DFT results

We ran r²SCAN+rVV10 on the (01-1) surface of La(H2PO2)3·H2O (P-1, no. 2) (top layer H, then H, 2 H, P and O) and found that its cleavage energy is 22.4 meV/Å² and its isotropic surface stress f (tensile positive) is 0.0 N/m.
When the (001) surface of claudetite II (As2O3) (P2_1/c, no. 14) (top layer AsO, then AsO and O) is calculated with r²SCAN+rVV10, the cleavage energy is 19.6 meV/Å² and the isotropic surface stress f (tensile positive) is -0.1 N/m.
We ran r²SCAN+rVV10 on the (001) surface of InTe2Se (P2_1/m, no. 11) (top layer Te, then Te and In) and found that its cleavage energy is 25.9 meV/Å² and its isotropic surface stress f (tensile positive) is 0.1 N/m.
When the (0001) surface of MgB (R-3m, no. 166) (top layer Mg, then 2 B) is calculated with r2SCAN meta-GGA, the cleavage energy is 117.1 meV/Å² and the isotropic surface stress f (tensile positive) is 0.7 N/m.
We ran r²SCAN+rVV10 on the (001) surface of GeVTe3 (P-1) (ending in 3 Te over Ge) and found that its cleavage energy is 20.9 meV/Å² and its isotropic surface stress f (tensile positive) is 0.3 N/m.
We ran r²SCAN+rVV10 on the (0001) surface of BiGeTe3 (P-31m) (ending in 3 Te over Ge) and found that its cleavage energy is 17.7 meV/Å² and its isotropic surface stress f (tensile positive) is 0.1 N/m.
We ran r²SCAN+U+rVV10 on the (001) surface of MnMo2F12 (P-1) (ending in F over F and F) and found that its cleavage energy is 16.9 meV/Å² and its isotropic surface stress f (tensile positive) is 0.1 N/m.
We ran r²SCAN+rVV10 on the (001) surface of AgTa2F12 (P-1, no. 2) (top layer F, then F and TaF) and found that its cleavage energy is 17.1 meV/Å² and its isotropic surface stress f (tensile positive) is 0.0 N/m.
When the (100) surface of PdH2S4O14 (P2_1/c, no. 14) (top layer H, then O) is calculated with r²SCAN+rVV10, the cleavage energy is 28.8 meV/Å² and the isotropic surface stress f (tensile positive) is -0.1 N/m.
When the (0001) surface of tetradymite (Bi2Te2S) (top layer Te, then Bi) is calculated with r²SCAN+rVV10, the cleavage energy is 18.5 meV/Å² and the isotropic surface stress f (tensile positive) is 0.1 N/m.
We ran r²SCAN+rVV10 on the (100) surface of Yb(H2PO2)3 (C2/m, no. 12) (top layer H, then 2 H, H and P) and found that its cleavage energy is 21.7 meV/Å² and its isotropic surface stress f (tensile positive) is 0.0 N/m.
When the (010) surface of RbB5O6(OH)4·2H2O (Aea2, no. 41) (top layer H, then H) is calculated with r²SCAN+rVV10, the cleavage energy is 31.3 meV/Å², the empty surface state depth below EC is 0.19 eV and the isotropic surface stress f (tensile positive) is -0.1 N/m.
We ran r²SCAN+rVV10 on the (001) surface of ZrSeS2 (P2_1/m, no. 11) (top layer 2 S, then Zr) and found that its cleavage energy is 20.2 meV/Å² and its isotropic surface stress f (tensile positive) is 0.0 N/m.
We ran r²SCAN+rVV10 on the (0001) surface of 2H-VS2 (top layer S, then V) and found that its cleavage energy is 23.1 meV/Å² and its isotropic surface stress f (tensile positive) is 0.0 N/m.
We ran r²SCAN+rVV10 on the (0001) surface of Sn2O3 (R-3) (ending in Sn over 3 O) and found that its cleavage energy is 16.2 meV/Å² and its isotropic surface stress f (tensile positive) is 0.1 N/m.
We ran r²SCAN+rVV10 on the (20-1) surface of Ta2PdSe6 (C2/m) (ending in Se over 2 Se) and found that its cleavage energy is 23.8 meV/Å² and its isotropic surface stress f (tensile positive) is 0.2 N/m.
We ran r²SCAN+rVV10 on the (0001) surface of Sr2Bi2Se5 (P-3m1, no. 164) (top layer Se, then Bi) and found that its cleavage energy is 18.4 meV/Å² and its isotropic surface stress f (tensile positive) is 0.2 N/m.
When the (100) surface of SiSe2 (P2_1/c, no. 14) (top layer 2 Se, then Si) is calculated with r²SCAN+rVV10, the cleavage energy is 17.1 meV/Å² and the isotropic surface stress f (tensile positive) is 0.0 N/m.
We ran r²SCAN+rVV10 on the (10-1) surface of TaSe3 (P2_1/m, no. 11) (top layer Se, then Se and Se) and found that its cleavage energy is 25.4 meV/Å² and its isotropic surface stress f (tensile positive) is 0.1 N/m.
We ran r²SCAN+rVV10 on the (010) surface of YTe3 (Cmcm) (ending in 2 Te over Y) and found that its cleavage energy is 23.3 meV/Å² and its isotropic surface stress f (tensile positive) is 0.0 N/m.
When the (001) surface of CaSb2F8 (C2/m, no. 12) (top layer Sb, then F) is calculated with r²SCAN+rVV10, the cleavage energy is 24.4 meV/Å² and the isotropic surface stress f (tensile positive) is 0.0 N/m.
When the (001) surface of Nb5Se2 (I4/mmm, no. 139) (top layer Se, then Nb) is calculated with r²SCAN+rVV10, the cleavage energy is 33.9 meV/Å² and the isotropic surface stress f (tensile positive) is 0.3 N/m.
When the (0001) surface of InSb2Se3 (P-3m1, no. 164) (top layer Se, then In) is calculated with r²SCAN+rVV10, the cleavage energy is 17.8 meV/Å² and the isotropic surface stress f (tensile positive) is 0.2 N/m.
We ran r²SCAN+rVV10 on the (010) surface of CoC4N2H4Cl2 (Cmmm) (ending in 2 H over Cl) and found that its cleavage energy is 19.8 meV/Å² and its isotropic surface stress f (tensile positive) is 0.0 N/m.